First-principles data

compound & space group & system & method & remark & result \\
\hline
rutile TiO2 & P42/mnm & Al on Ti's site, charge 0, spin 1/2, about C1 symmetry, nucleus: O with 3 Ti at 1.95 to 1.96 Å, 2.73 Å from the atom with the most spin, mean of 2 alike & r²SCAN on HSE06 geometries & - & oxygen-17 quadrupole coupling constant (QCC) 1.43 MHz; Voronoi spin population of the atom 0.026 electrons \\
m-hafnium(IV) oxide & - & nearest-neighbor N$_{\mathrm{O}}$–N$_{\mathrm{O}}$ pair, charge -1, spin 1/2, on the O site with 4 Hf at a mean 2.20 Å and the O site with 4 Hf at a mean 2.20 Å, about Ci symmetry, nucleus: O with 4 Hf at 2.14 to 2.26 Å, 2.78 Å from the atom with the most spin, mean of 2 alike & PBEsol on HSE06 geometries & this charge is never the stable one; the sign means little, as η is near 1 & oxygen-17 quadrupole coupling constant (QCC) 0.65 MHz \\
bixbyite yttrium sesquioxide & - & O$_{\mathrm{i}}$ center, charge +1, spin 1/2, about C1 symmetry, nucleus: O with 4 Y at 2.22 to 2.33 Å, 2.94 Å from the atom with the most spin & r²SCAN on HSE06 geometries & - & oxygen-17 quadrupole coupling constant (QCC) -1.08 MHz; Voronoi spin population of the atom 0.029 electrons \\
InGaZnO4 & P2/m & W on In's site next to a vacancy of In, Ga and Zn ordered in rows, charge +2, spin 1, on the In site with 6 O at a mean 2.19 Å and the In site with 6 O at a mean 2.19 Å, about C2 symmetry, nucleus: O with 2 Ga at 1.87 to 2.20 Å and 2 Zn at 1.97 Å, 2.94 Å from the atom with the most spin, mean of 2 alike & PBEsol on HSE06 geometries & the sign means little, as η is near 1 & oxygen-17 quadrupole coupling constant (QCC) 2.76 MHz \\
Si$_2$N$_2$O (disilicon dinitride oxide) & Cmc2$_1$, no. 36 & nearest-neighbor V$_{\mathrm{O}}$–C$_{\mathrm{N}}$ pair, charge +2, spin 1/2, about C1 symmetry, nucleus: O with 2 Si at 1.61 to 1.63 Å, 2.77 Å from the atom with the most spin & r²SCAN on HSE06 geometries & - & oxygen-17 quadrupole coupling constant (QCC) -4.84 MHz; Voronoi spin population of the atom 0.024 electrons \\
sapphire (aluminum(III) oxide) & - & V$_{\mathrm{Al}}$ center, charge +2, spin 3/2, about C1 symmetry, nucleus: O with 4 Al at 1.86 to 2.06 Å, 2.29 Å from the atom with the most spin & r²SCAN on HSE06 geometries & a lower, rearranged state exists; the state is in doubt & oxygen-17 quadrupole coupling constant (QCC) 3.36 MHz; Voronoi spin population of the atom 0.154 electrons \\
MgO & Fm-3m & vacancy of Mg, charge 0, spin 1, about D4h symmetry, nucleus: O with 6 Mg at 2.08 to 2.15 Å, 2.94 Å from the atom with the most spin, mean of 8 alike & r²SCAN on HSE06 geometries & HSE06, which gave the structure, may spread the hole too far & oxygen-17 quadrupole coupling constant (QCC) -0.71 MHz; Voronoi spin population of the atom 0.034 electrons \\
β-Ga2O3 & C2/m & As on O's site, charge 0, spin 1/2, on the O site with 3 Ga at a mean 1.91 Å, about Cs symmetry, nucleus: O with 3 Ga at 1.86 to 1.95 Å, 2.81 Å from the atom with the most spin, mean of 2 alike & r²SCAN on HSE06 geometries & this charge is never the stable one & oxygen-17 quadrupole coupling constant (QCC) 5.17 MHz; Voronoi spin population of the atom 0.069 electrons \\
monoclinic zirconium(IV) oxide & P2$_1$/c, no. 14 & Ti$_{\mathrm{Zr}}$ center, charge +2, spin 1, about C1 symmetry, nucleus: O with 3 Zr at 2.06 to 2.14 Å, 4.99 Å from the atom with the most spin & r²SCAN on HSE06 geometries & a lower, rearranged state exists; the sign means little, as η is near 1 & oxygen-17 quadrupole coupling constant (QCC) -1.21 MHz \\
3C-carborundum & F-43m, no. 216 & nearest-neighbor V$_{\mathrm{C}}$–O$_{\mathrm{C}}$ pair, 3C polytype, charge +1, spin 1/2, about Cs symmetry, nucleus: O with 3 Si at 1.84 to 1.85 Å, part of the defect, 3.72 Å from the atom with the most spin & r²SCAN on HSE06 geometries & - & oxygen-17 quadrupole coupling constant (QCC) 6.45 MHz; Voronoi spin population of the atom -0.004 electrons \\
A-type lanthanum sesquioxide & - & nearest-neighbor V$_{\mathrm{O}}$–V$_{\mathrm{O}}$ pair, charge -3, spin 3/2, on the O site with 4 La at a mean 2.39 Å and the O site with 4 La at a mean 2.39 Å, about C2h symmetry, nucleus: O with 4 La at 2.33 to 2.44 Å, 4.6 Å from the atom with the most spin, mean of 4 alike & PBEsol on HSE06 geometries & the ground state is unsure; the sign means little, as η is near 1 & oxygen-17 quadrupole coupling constant (QCC) 0.63 MHz \\
alpha-quartz SiO2 & P3221 & Nb on Si's site, charge 0, spin 1/2, about C2 symmetry, nucleus: O with 1 Si at 1.61 Å and 1 Nb at 1.89 Å, 1.89 Å from the atom with the most spin, mean of 2 alike & r²SCAN on HSE06 geometries & - & oxygen-17 quadrupole coupling constant (QCC) -2.89 MHz; Voronoi spin population of the atom 0.058 electrons \\
ordered Hf$_{0.5}$Zr$_{0.5}$O$_2$ & Pc, no. 7 & nearest-neighbor V$_{\mathrm{O}}$–Al$_{\mathrm{Hf}}$ pair, polar orthorhombic phase, Hf and Zr in alternate (001) planes, charge +2, spin 1/2, on the O site with 2 Hf and 2 Zr at a mean 2.19 Å, about C1 symmetry, nucleus: O with 1 Al at 1.96 Å, 1 Hf at 2.05 Å and 1 Zr at 2.19 Å, 2.39 Å from the atom with the most spin & r²SCAN on HSE06 geometries & - & oxygen-17 quadrupole coupling constant (QCC) -2.45 MHz; Voronoi spin population of the atom 0.205 electrons \\
wurtzite ZnO & P63mc & vacancy of Zn, charge 0, spin 1, about Cs symmetry, nucleus: O with 4 Zn at 1.95 to 1.99 Å, 3.02 Å from the atom with the most spin, mean of 2 alike & r²SCAN on HSE06 geometries & - & oxygen-17 quadrupole coupling constant (QCC) -0.65 MHz; Voronoi spin population of the atom 0.044 electrons \\
α-quartz germanium(IV) oxide & - & nearest-neighbor V$_{\mathrm{O}}$–V$_{\mathrm{O}}$ pair, charge +1, spin 1/2, about C1 symmetry, nucleus: O with 2 Ge at 1.73 to 1.76 Å, 3.88 Å from the atom with the most spin & r²SCAN on HSE06 geometries & this charge is never the stable one & oxygen-17 quadrupole coupling constant (QCC) -7.24 MHz; Voronoi spin population of the atom 0.046 electrons \\
cubic diindium trioxide & - & nearest-neighbor V$_{\mathrm{In}}$–Ga$_{\mathrm{In}}$ pair, charge 0, spin 1/2, on the In site with 6 O at a mean 2.19 Å and the In site with 6 O at a mean 2.19 Å, about C1 symmetry, nucleus: O with 1 O at 1.31 Å and 2 In at 2.44 to 2.47 Å, 1.31 Å from the atom with the most spin & PBEsol on HSE06 geometries & the sign means little, as η is near 1 & oxygen-17 quadrupole coupling constant (QCC) -13.4 MHz \\